According to HSE06, TiTa2V2O10 [P-421m] has a volume of 11 Å³ per atom.
At the r2SCAN level, Ca6PbSiO2 [Fm-3m] shows a volume of 22 Å³ per atom.
According to r²SCAN+D4, CuScHf3Ge4Se12 [P21] has a volume of 25 Å³ per atom.
According to r²SCAN+rVV10, Ca4PrTb3Al4Te16 [P-1] has a volume of 35 Å³ per atom.
At the rev-vdW-DF2 level, BiSn5Se6 [C2/m] shows a volume of 28 Å³ per atom.
At the r2SCAN level, Pt3AsTe2 [Cmcm] shows a volume of 21 Å³ per atom.
At the r2SCAN level, Li8CdSn4Te3S10 [C2] shows a volume of 25 Å³ per atom.
At the r2SCAN level, Li3In17N18 [Cm] shows a volume of 15 Å³ per atom.
At the r2SCAN level, Mg2Ti5ReN8 [Immm] shows a volume of 10 Å³ per atom.
According to r2SCAN, HfTi5C3 [C2/m] has a volume of 14 Å³ per atom.
According to r2SCAN, V8Ru4Pd3 [I4/mmm] has a volume of 14 Å³ per atom.
According to r2SCAN, KCo2Al9 [P6/mmm] has a volume of 18 Å³ per atom.